Computed values

[PBEsol] NaPt₂Se₃ (P6₃mc, no. 186), neutral Se vacancy (site 1 of 2), 24-atom cell: computed gap between the highest occupied and lowest unoccupied levels = 0.000 eV
[revPBE] BiSbSeTe₂ (R3m, no. 160), Ge substituting for Sb, 14.3% Ge: computed gap between the highest occupied and lowest unoccupied levels = 0.000 eV
[PBE0] YScInN3 (P3m1), Sr substituting for Sc, 1 in 4: computed gap between the highest occupied and lowest unoccupied levels = 0.000 eV
[PW91] B20 RuGe: computed gap between the highest occupied and lowest unoccupied levels = 0.144 eV
[LAK] Y₃C₂I (P-3m1, no. 164), neutral I vacancy, 24-atom cell: computed gap between the highest occupied and lowest unoccupied levels = 0.000 eV
[PBEsol] NaBaSrO₆Cl (F-43m, no. 216) (remark: doubtful): computed gap between the highest occupied and lowest unoccupied levels = 0.947 eV
[LDA] ordered In₀.₇₅Ga₀.₂₅Te₀.₂₅Se₀.₇₅ (P3m1, no. 156): computed gap between the highest occupied and lowest unoccupied levels = 0.140 eV
[RPBE+D3] AgCuIn₂S₄ (I-4, no. 82): computed gap between the highest occupied and lowest unoccupied levels = 0.124 eV
[PBE+D3(BJ)] ordered W₀.₂₅Mo₀.₇₅S₁.₅Se₀.₅ (P3m1, no. 156), N substituting for Se (site 2 of 2), 16.7% N: computed gap between the highest occupied and lowest unoccupied levels = 0.000 eV
[PBE] In₃GaN₃As (Cm, no. 8), C substituting for N (site 2 of 3), under +1% of biaxial strain in the (11-20) plane (on the ordered crystal's own axes), 1 in 12: computed gap between the highest occupied and lowest unoccupied levels = 0.000 eV
[GFN1-xTB (tight binding)] zinc-blende Si₀.₅Ge₀.₅, Ga substituting for Si, 6.25% Ga: computed gap between the highest occupied and lowest unoccupied levels = 0.000 eV
[PBE+D4] ordered Cd₀.₅Hg₀.₅Se₀.₅Te₀.₅ (P3m1, no. 156): computed gap between the highest occupied and lowest unoccupied levels = 0.000 eV
[PBE] scandium nitride (R-3m, no. 166), O substituting for N, under +2% of biaxial strain in the (111) plane, 25% O: computed gap between the highest occupied and lowest unoccupied levels = 0.000 eV
[PBE] ordered Sn₀.₂₅Si₀.₇₅ (R3m, no. 160): computed gap between the highest occupied and lowest unoccupied levels = 0.045 eV
[HSE06] 2H-molybdenum disulfide (P6₃/mmc, no. 194), neutral Mo vacancy, under +1% of biaxial strain in the (0001) plane, 24-atom cell (remark: doubtful: the moment doesn't fit the electron count, so bands are partly filled on this k-mesh): computed gap between the highest occupied and lowest unoccupied levels = 0.000 eV, net μ_spin per cell = 1.5 μB, largest local spin magnetic moment μ_spin = 0.148 μB
[LDA] schafarzikite-type NiSb₂O₄ (remark: not the ground state): computed gap between the highest occupied and lowest unoccupied levels = 0.159 eV